DFT results

At the rev-vdW-DF2//r2SCAN+rVV10 level, the reaction RuCp2 → Ru(C5H5)* + C5H5* (RuCp2 = bis(cyclopentadienyl)ruthenium) on Mo(110), with half a layer of O in threefold hollows (2×1) (1.12 nm² cell) (remark: not checked against measurements) shows an energy of the adsorbed products relative to the separated reactants of -0.94 eV. At the ωB97M-V//r2SCAN+rVV10 level, the reaction O-[C3H9Si]* + ZrCp(NMe2)3 → O-Zr(C5H5)(NMe2)2* + [C3H9Si]NMe2 (ZrCp(NMe2)3 = (cyclopentadienyl)tris(dimethylamido)zirconium) at a full inhibitor layer of (dimethylamino)trimethylsilane (bound by SiMe3(NMe2) + H* → SiC3H9* + C2H7N; 2.5 per nm²) on a-HfO₂ with an OH site density of 6.7 sites/nm² (cell footprint 1.19 nm²) (remark: not checked against measurements; one patch of a glass that a learned potential made) shows an E(separated products) − E(separated reactants) of -0.08 eV. At the HSE06-D3(BJ)//r2SCAN+rVV10 level, the reaction N-H* + HfCp(NMe2)3 → N-Hf(C5H5)(NMe2)2* + HNMe2 (HfCp(NMe2)3 = (cyclopentadienyl)tris(dimethylamido)hafnium) on Si(100)-(2×1), with one NH2 and one H on each dimer, and every NH2 on the same side of the row (1.18 nm² cell) (remark: not checked against measurements) shows an energy of the adsorbed products relative to the separated reactants of -0.88 eV, an E(separated products) − E(separated reactants) of -0.81 eV and a reaction energy for desorption of the gaseous product of 0.07 eV. At the r2SCAN+rVV10 level, the reaction Ru(EtCp)2 → C14H17Ru* + H* (by C-H scission, with the H going to the surface's O; Ru(EtCp)2 = bis(ethylcyclopentadienyl)ruthenium) at a full inhibitor layer of (dimethylamino)trimethylsilane (bound by SiMe3(NMe2) → SiC3H9* + C2H6N*; 1.1 per nm²) on (0001)-oriented Ru with a (2×2) superstructure of hcp-bound O (one O per four surface Ru atoms) (cell footprint 1.76 nm²) (remark: not checked against measurements; the inhibitors move aside, over an unknown barrier) shows an energy of the adsorbed products relative to the separated reactants of 0.67 eV. At the rev-vdW-DF2//r2SCAN+rVV10 level, the reaction Mo(MeCp)(CO)2(NO) → O* + C8H7MoNO2* (Mo(MeCp)(CO)2(NO) = dicarbonyl(methylcyclopentadienyl)(nitrosyl)molybdenum) at a full inhibitor layer of aniline (bound by aniline → C6H6N* + ½ H2; 2.7 per nm²) on bare W(110) (1.48 nm² cell) (remark: not checked against measurements; a product has no bond to the surface, and might desorb) shows an energy of the adsorbed products relative to the separated reactants of -2.32 eV. According to r2SCAN+rVV10, the reaction Si-H* + Ru(PhEt)(Et-chd) → Si-Ru(PhEt)(Et-chd·H)* (Ru(PhEt)(Et-chd) = (1-ethyl-1,4-cyclohexadiene)(ethylbenzene)ruthenium) on 4H-SiC(0001) with 1 ML of H (one atop each surface Si) (cell footprint 0.98 nm²) (remark: not checked against measurements; on the hexagonally stacked one of this polytype's two terraces) has an energy of the adsorbed products relative to the separated reactants, with surface annealing of 0.58 eV. At the r2SCAN+rVV10 level, the reaction Mo(NMe2)3* + H2 → MoH(NMe2)2* + HNMe2 on methylated amorphous SiO2 (a model of SiOCH), with 2.8 Si-CH3 and 1.4 OH per nm², carrying the product of O-H* + Mo(NMe2)4 → O-Mo(NMe2)3* + HNMe2 (cell footprint 1.45 nm²) (remark: not checked against measurements; a structure isn't fully relaxed; one patch of a glass that a learned potential made; the reference surface isn't in its lowest form; the reference surface relaxed to a lower form; the slab may have a lower form) shows an energy of the adsorbed products relative to the separated reactants of -0.14 eV, an E(separated products) − E(separated reactants) of 0.74 eV and a reaction energy for desorption of the gaseous product of 0.88 eV. At the rev-vdW-DF2//r2SCAN+rVV10 level, the reaction Ru(cymene)(chd·H)* + H2 → RuH(cymene)(chd·H)* + H* (with that H on an atom that held the fragment) on amorphous Ta₂O₅ with 4.7 OH/nm² after O-H* + Ru(cymene)(chd) → O-Ru(cymene)(chd·H)* (cell footprint 1.27 nm²) (remark: not checked against measurements; a product has no bond to the surface, and might desorb; one patch of a glass that a learned potential made; other bonds change too; the slab has a lower form) shows an energy of the adsorbed products relative to the separated reactants of -0.42 eV.